Simulation summary

non-crystalline Ga-Zn oxide of metal composition Ga:Zn = 5:1, O atom (bonded to 3 Ga; to 3 Ga and 1 Zn without the defect; 3.82 Å from the defect) at interstitial H (charge +1; as a hydroxyl; nearest metals Ga at 2.3 Å, Zn at 2.4 Å, Zn at 2.8 Å, Ga at 3.0 Å and Ga at 3.3 Å) | LAK on r2SCAN geometries (remark: such values missed their lab check; a learned potential made the glass) | ¹⁷O quadrupolar coupling constant C_Q: 4.25 MHz
gas-phase dissociative electron attachment e⁻ + Ta(OEt)2 → Ta(OEt)⁻ + OEt | CCSD(T)//ωB97X-D3(BJ) (remark: not checked against measurements; a ground state's spin is unsure; a structure keeps a stray imaginary mode) | thermodynamic threshold (T = 0 K): 5.14 eV
gaseous W(Si(CH3)3(O))ClF4 | ωB97X-D3(BJ) | permanent dipole moment: 5.61 D
reaction Ir(MeCp)(cod)* → Ir(cyclo[C(CH2)CHCHCHCH])(cod)* + H* on Ir(100), cod: 1,5-cyclooctadiene | rev-vdW-DF2 (remark: this method missed its lab check) | activation barrier relative to the adsorbed reactant: 0.56 eV | apparent activation energy relative to the gas-phase reactant: -1.14 eV
(0001) surface of β-Si3N4 bearing 6.0 NH2 and 6.0 NH per square nanometer, band of the Si-N stretch of NH2 bonded to Si (mixed with the motion of the slab's own bonds; one mode per cell) at the reacting site after the step N-HfCl2(NH2)* + NH3 → N-HfCl(NH2)2* + HCl (earlier: HfCl4 binds at N-H and loses Cl as HCl, then NH3 replaces the grafted group's Cl with NH2, releasing HCl), cell covering 1.5 square nanometres | rev-vdW-DF2 (remark: such values missed their lab check in r2SCAN+rVV10; the product may have lower forms; less sure, as it couples to atoms that were held) | harm. freq.: 802 cm-1
2H-aluminum nitride, oxygen in an interstitial position (O_i), charge state +1, 1 unpaired electron | PBEsol (partly with r2SCAN force constants) + T-matrix (remark: not checked against measurements; the defect's scattering is probably a little low; a charged defect's resonance can depend on the cell's size; leaves out scattering by the defect's spin or reorientation) | lowest resonant phonon-scattering frequency, sharp or broad, from the scattering phase shifts: 5.0 THz
α-cristobalite SiO2(101) with 4.9 single silanols per nm², reaction O-HfCl3* + AcOH → O-HfCl2(OAc)* + HCl (co-reactant's ligand exchange; following O-H* + HfCl4 → O-HfCl3* + HCl; the grafted Hf is bonded to one O and one OH of the surface), 1.63 nm² cell | rev-vdW-DF2//r2SCAN+rVV10 (remark: not checked against measurements) | adsorption energy before reaction (negative if bound): -1.17 eV | ΔE_rxn from the separated reactants to the separated products: -0.31 eV
the second transition state in the aqueous oxidation of the Si-Si bond of Si(SiH3)2F-SiH3 (a cluster model of silicon) by ClO⁻, 3 further explicit waters, etchant at 1 mol/L, multistep oxidation; at this point: Si-O forms, Si-Si breaks and O-Cl breaks | ωB97M-V/SMD//B3LYP-D4 | WBI(Si–Si_leaving): 0.73 | q_IAO(central Si): 0.67 e | IAO charge on the leaving Si: 0.41 e
bare (-111) surface of monoclinic HfO2, surface Hf atom (bonded to 6 O, and to C of the adsorbate; 1.3 Å below the adsorbate-free surface's top heavy atom; one of 3 alike) beside intact adsorbed MgCp2, adsorption density 0.76 nm⁻² | HSE06 ΔSCF on r2SCAN+rVV10 geometries (remark: its lab check passed, but had no case like this; partly dissociated, with a bond stretched by over 18%; less sure for a transition metal in a compound) | XPS chemical shift of Hf 4f7/2 from the substrate component: 0.10 eV
Ru(0001), with a quarter layer of O in hcp hollows (2×2), band of the rock of CH3 bonded to In (4 modes per cell) at the reacting site after the step InMe3 → InMe2* + Me*, 1.0 nm² cell | r2SCAN+rVV10 (remark: such values missed their lab check in r2SCAN+rVV10; the product may have lower forms) | ω_harm (intensity-weighted mean): 754 cm-1 | harmonic frequency with H replaced by D: 583 cm-1
bimolecular gas-phase insertion step SiHCl + SiHCl3 → SiHCl2SiHCl2 | r2SCAN-D4//ωB97X-D3(BJ) | molar reaction enthalpy Δ_rH at T = 298 K: -199.8 kJ/mol
product complex for the gas-phase ligand-exchange reaction W(CH3)6 + AlCl3 → W(CH3)5Cl + Al(CH3)Cl2, spin singlet | r2SCAN-D4//ωB97X-D3(BJ) (remark: not checked against measurements) | 298 K enthalpy referenced to the isolated reactants: -107.6 kJ/mol
H3O⁺-assisted hydrolysis of Ti(OH)3–OTi(OH)3 (a cluster mimicking TiO2) at the Ti–O bond in water, no extra explicit H2O, [etchant] = 1 M, hydrolytic pathway | ωB97M-V/SMD//B3LYP-D4 (remark: this method missed its lab check; the change with temperature is unreliable; the metal has fewer neighbors than in many solids, so may react far more easily than its film; the metal may hold too few waters; with so few waters the barrier may be far off; ωB97M-V's barriers on metals are below measured ones; forms with a further bridge, which can be much lower, were left out) | effective activation Gibbs energy at 80 °C (maximum rise above the lowest preceding minimum, reactants included): 52.4 kJ/mol | base-10 logarithm of the per-bond Eyring rate in s⁻¹ at 80 °C and an etchant concentration of 1 mol L⁻¹: 5.1 | effective activation Gibbs energy at 160 °C (maximum rise above the lowest preceding minimum, reactants included): 52.6 kJ/mol | base-10 logarithm of the per-bond Eyring rate in s⁻¹ at 160 °C and an etchant concentration of 1 mol L⁻¹: 6.6
wurtzite ZnO (P63mc), Cu on Zn's site next to S on O's site, charge +1, spin 1, about Cs symmetry, nucleus: Zn with 4 O at 1.94 to 2.03 Å, 3.03 Å from the atom with the most spin | HSE06 (remark: the isotropic part lacks core polarization) | ⁶⁷Zn A-tensor principal value closest to zero: -2.61 MHz | intermediate-magnitude principal value of the ⁶⁷Zn hyperfine tensor: -3.79 MHz | largest-magnitude principal value of the ⁶⁷Zn hyperfine tensor: -3.94 MHz
Sc_Si in CoSi2(110) (Co/Si-terminated, site depth 3.8 Å) | rev-vdW-DF2 (remark: this method missed its lab check on pure metals) | substitution energy E_sub (Sc on the Si site, elemental solid reference states): 0.18 eV
zircon-type ZrSiO4, lanthanum at the zirconium position (LaZr), charge 0, spin 1/2, about C1 symmetry, nucleus: Zr with 8 O at 2.05 to 2.31 Å, 2.11 Å from the atom with the most spin | r2SCAN on HSE06 geometries (remark: the defect's images may have set the spin's place) | quadrupolar coupling constant of ⁹¹Zr: -26.5 MHz | site spin magnetisation (Voronoi-cell integration): -0.012 electrons
c-boron nitride, carbon-carbon pair (CN–CN), charge +1, spin 1/2, about C2v symmetry, nucleus: C with 3 B at 1.57 to 1.59 Å, part of the defect and with the most spin, mean of 2 alike | HSE06 | ¹³C Fermi contact term a: 5.35 MHz | dipolar ¹³C hyperfine coupling constant T (A∥ = a_iso + 2T): 22.9 MHz | site spin magnetisation (Voronoi-cell integration): 0.163 electrons | s contribution to the site's PAW-sphere spin magnetisation: 0.004 electrons | integrated p spin density inside the atomic PAW sphere: 0.102 electrons
single Cu adatom on the Al(111) surface whose outermost layer is one-quarter In | RPBE (remark: the same calculation in r2SCAN+rVV10 missed its lab check on metal adatoms; the adatom is metastable, as it's lower once it enters or rearranges the surface; the added element's arrangement is assumed) | energy of adsorption from the free atom (negative for stable adsorption): -2.635 eV
bare Mo(110) surface, surface Mo atom (bonded to 10 Mo, and to 2 C and O of the adsorbate; 0.2 Å above the adsorbate-free surface's top heavy atom) beside the adsorbed product of the step CCTBA → CO* + C11H10Co2O5* (CCTBA dissociates at its Co-C bond), adsorption density 0.89 nm⁻² | r2SCAN ΔSCF on r2SCAN+rVV10 geometries (remark: its lab check passed, but had no case like this; the product may have lower forms) | Mo 3d5/2 binding energy (referenced to the Fermi level, calibrated to one measured line): 227.92 eV | XPS chemical shift of Mo 3d5/2 from the substrate component: 0.02 eV | initial-state contribution to the Mo 3d5/2 core-level shift relative to the substrate peak: 0.13 eV | final-state (screening) contribution to the Mo 3d5/2 binding energy shift from the substrate line: -0.11 eV
cyclic fragment cyclo[CH2CH2CH2CH2CHCH] adsorbed at the Mo/Si-terminated (110) facet of tetragonal MoSi2 | rev-vdW-DF2 | nearest surface Si distance from adsorbate C: 1.94 Å | nearest surface Mo distance from adsorbate C: 2.65 Å | nearest surface Mo distance from adsorbate H: 2.04 Å | length of the C–H bond in the adsorbed state: 1.17 Å | length of the longest C-C bond within the adsorbed species: 1.54 Å
adsorbed Si2H6 on Si-terminated NbSi2(10-12) carrying 9.1 pre-adsorbed Cl per nm², 1.53 nm² of surface per periodic cell | rev-vdW-DF2 (remark: the surface itself rearranges; the layer rearranges into a lower form than its reference; an adsorbed state may be short-lived; it may split as it lands; the layer has a lower arrangement that the search missed; the search may have missed a lower arrangement of the layer; may include a further rebuilding of the surface) | Bader net charge Q_ads: 0.02 e | work function shift upon adsorption: -0.02 eV | highest unscaled harmonic adsorbate frequency ω_max: 2163 cm-1
Na/Y co-substituted ZnO in the layered hexagonal phase, kept flat, with cation-site fractions of 8.33% and 8.33%, respectively, no applied stress, one SQS realization with cell contents Zn40Na4Y4O48 | PBEsol (remark: not checked against measurements) | energy above the wurtzite phase: 73.5 meV per formula unit
gaseous CpH, name: cyclopentadiene | binary-encounter-Bethe (BEB) theory on G0W0 levels//ωB97X-D3(BJ) (remark: not checked against measurements) | total electron ionization cross section at 70 eV: 12.4 Å² | total electron ionization cross section at 100 eV: 12.0 Å² | total electron ionization cross section at 200 eV: 9.42 Å² | total electron ionization cross section at 500 eV: 5.48 Å² | total electron ionization cross section at 1000 eV: 3.31 Å²
added Al atom in a-GeSe2, E_F at midgap | r2SCAN+rVV10 on r2SCAN geometries (remark: not checked against measurements; a learned potential made the glass; the cell was lower at charge 0, which isn't counted; the guest binds to a flaw of the glass in some cells) | lowest-energy charge state: 1 e